DFT results

Crystal	Symmetry	Case	Theory	Remark	Result
F⁺ fragment ion production via e⁻ + TiH₂F → TiH₂ + F⁺ + 2e⁻ in the gas phase	-	-	B2GP-PLYP-D3(BJ)//ωB97X-D3(BJ)	not checked against measurements	minimum energy thermochemically required for the reaction at 0 K 23.68 eV
tetragonal molybdenum disilicide	I4/mmm	isolated [100] wire in vacuum, 0.56 nm in diameter,, 6 atoms per unit cell, composition Mo₂Si₄, T = 300 K, transport along the wire axis	RPBE on rescaled r2SCAN geometries	not checked against measurements; partly reconstructed from the ideal cut	ballistic electrical conductance for a chemical potential shift of -0.2 eV 3.27 G₀; ballistic electrical conductance for a chemical potential shift of -0.1 eV 1.99 G₀; ballistic electrical conductance for a chemical potential shift of +0.1 eV 2.37 G₀; ballistic electrical conductance for a chemical potential shift of +0.2 eV 3.95 G₀
aqueous cleavage of the Si-O bond of Si(OSiH3)3-OH (a cluster model of SiO2) by OH⁻	-	3 additional explicit water molecules, 1 M etchant, associative mechanism	LC-ωPBE-D3(BJ)/SMD//B3LYP-D4	this method missed its lab check; the change with temperature is unreliable	log10 of the pseudo-first-order Eyring rate constant per bond in s⁻¹ at 80 °C and 1 mol/L etchant 1.7
4H-silicon carbide	-	H–P defect pair (Hᵢ–P_{Si}), ground-state structure at each charge state q	r2SCAN	the pair may not be bound; not checked against measurements	V_rel (q = +2, EF = VBM) 0.1 Å^3; relaxation volume at charge +2, Fermi level at the bottom of the conduction band 0.8 Å^3; dE_f/dε_∥ ((001) biaxial strain, tension positive, charge state +2, EF = E_VBM) -60 meV/%; minimum ∂E_form/∂ε over orientations, uniaxial tension along [100] with lateral relaxation, charge state +2, Fermi level at Ev -51 meV/%; strain coefficient of the formation energy (tension positive) for uniaxial loading along [100] with free lateral relaxation, most positive over orientations, charge +2, Fermi level at EV -4 meV/%
hydroxylated anatase-phase TiO₂ (001), terminal OH site density 4.7 per nm²	-	reaction O-Ti(NMe2)3* + H2O → O-Ti(NMe2)2(OH)* + HNMe2 (co-reactant's ligand exchange; following O-H* + Ti(NMe2)4 → O-Ti(NMe2)3* + HNMe2; the grafted Ti is bonded to one O of the surface), 1.28 nm² surface cell	transition-state theory on HSE06-D3(BJ)//r2SCAN+rVV10	r2SCAN+rVV10 missed its lab check on barriers; a barrierless path may exist; a higher saddle may lie on the way; a lower path may exist	log10(k/s⁻¹) from the adsorbed state at 300 °C 5.5; log10(k/s⁻¹) from the adsorbed state at 400 °C 6.5
fragmentation of adsorbed SiBr₃N(CH₃)₂ into N(CH₃)₂ and SiBr₃ adspecies on Si-terminated NbSi₂(101̄2)	-	-	rev-vdW-DF2	not checked against measurements	ΔE of reaction with adsorbates at infinite separation -1.20 eV
cubic cuprous oxide	Pn3̄m	N dopant on an O site (N_{O}), charge -1, atom: Cu with 1 N at 1.81 Å and 1 O at 1.87 Å, 1.8 Å from the defect	PBEsol ΔSCF on r2SCAN geometries	such values missed their lab check, which had only other elements	Cu 2p core-level shift relative to the perfect crystal -0.59 eV
CNH(ads) → NH(ads) + C(ads) on mixed-terminated (Al/Rh) RhAl(110)	-	-	harmonic transition-state theory on rev-vdW-DF2	this method missed its lab check on barriers	log10 k_fwd (s⁻¹) at 200 °C -8.9; log10 k_fwd (s⁻¹) at 300 °C -5.5; log10 k_fwd (s⁻¹) at 400 °C -3.1; log10(k_rev/s⁻¹) at 300 °C, per site at unit coverages 2.8
[La(H₂O)₉]^3+ + HPO₄^2- = [La(HPO₄)(H₂O)₈]^+ + H₂O (aqueous)	-	ligand, in any protonation state: phosphate	LC-ωPBE-D3(BJ)/SMD//B3LYP-D4 with no outer waters	the same calculation in ωB97M-V/SMD missed its lab check; the method's mean absolute error on like measurements is 8.8 log units	lg K for complex formation at 25 °C 11.1
amorphous InGaZnO4 (cooled at 3 K/ps)	-	O atom (bonded to 1 In, 1 Ga and 2 Zn at 1.82 to 2.24 Å), defect-free, quenched sample 3	LAK on r2SCAN geometries	such values missed their lab check; a learned potential made the glass	C_Q(¹⁷O) 2.07 MHz
clean C54 TiSi₂(001) surface	-	C atom (bonded to 2 C and N) of intact adsorbed aniline, at a coverage of 0.64/nm²	RPBE ΔSCF on r2SCAN+rVV10 geometries	its lab check passed, but had no case like this; the thin slab distorts; the surface is metastable, as it has a lower form; a bond of the surface opens	C 1s core-level binding energy relative to EF (calibrated against one experimental peak) 285.85 eV
Si-N cleavage reaction in silicon nitride wet etching by aqueous HF₂⁻ (model cluster SiF₃-NHSiH₃)	-	3 additional explicit water molecules, 1 M etchant, associative mechanism	DLPNO-CCSD(T)/CBS//B3LYP-D4 plus ωB97M-V/SMD solvation	this method missed its lab check; the change with temperature is unreliable; ωB97M-V's Si-N barriers are far below those from measured etch rates	log10 of the pseudo-first-order Eyring rate constant per bond in s⁻¹ at 80 °C and 1 mol/L etchant 7.6
symmetric [11̄00] tilt GB on the (112̄2) plane in hcp Ti	-	-	RPBE	the same calculation in r2SCAN missed its lab check; may depend on the cell's size; the boundary is a wide layer; sensitive to the k-points	specific grain boundary energy 0.202 J/m^2
β-ZrF₄(1̄11) surface	-	reaction ZrCl* + F* + HCl(g) → ZrCl2* + HF(g) at a top Zr atom (originally bonded to 6 F), 1.80 nm² surface cell	rev-vdW-DF2//r2SCAN+rVV10	not checked against measurements	ligand uptake energy (negative = exothermic) 0.52 eV
gas-phase reaction MoO2(NMe2)2 → MoO2H(NMe2) + MeN=CH2	-	-	transition-state theory on ωB97M(2)//PBE0-D3(BJ)	not checked against measurements	log10[k∞(200 °C)/s⁻¹] -8.9; log10[k∞(300 °C)/s⁻¹] -5.0; log10[k∞(400 °C)/s⁻¹] -2.3
monoclinic HfO₂ (P21/c) alloyed with Te at 3.12% of the metal sites	-	unstressed, disorder represented by a single Hf₃₁TeO₆₄ quasirandom cell	r2SCAN	not checked against measurements	⟨ε∞⟩ 4.61